Computed values

slab model of the orthorhombic Pca21 ZrO2 (101) surface (free-standing, 8 cation layers), polar axis [001], H2O-covered surfaces (2 H2O/37 Å² each) | r²SCAN+rVV10 (remark: not checked against measurements; it may have no barrier to the lower form; only metastable) | interlayer relaxation between cation layers 1 and 2 relative to the bulk (numbered from the positive polar surface) -14.9 % | interlayer relaxation between cation layers 2 and 3 relative to the bulk (numbered from the positive polar surface) 5.2 % | interlayer relaxation between cation layers 3 and 4 relative to the bulk (numbered from the positive polar surface) -0.9 % | interlayer relaxation between cation layers 4 and 5 relative to the bulk (numbered from the positive polar surface) 1.6 % | interlayer relaxation between cation layers 5 and 6 relative to the bulk (numbered from the positive polar surface) 0.6 % | interlayer relaxation between cation layers 6 and 7 relative to the bulk (numbered from the positive polar surface) 3.8 %
substrate-free HfO2 film 5 cation layers thick, cut parallel to the (-111) plane of the monoclinic P21/c crystal, 1 O adsorbed as peroxide per 44 Å² cell on each surface | r²SCAN+rVV10 (remark: not checked against measurements) | cation layer 1–2 spacing change vs. bulk (layer 1 at surface, avg. of both sides) 0.7 % | cation layer 2–3 spacing change vs. bulk (layer 1 at surface, avg. of both sides) 0.1 %